compound & symmetry & theory & remark & highest zone-center phonon [cm-1] \\
\hline
GeIBr & Pnma & r2SCAN & without LO-TO splitting & 182 \\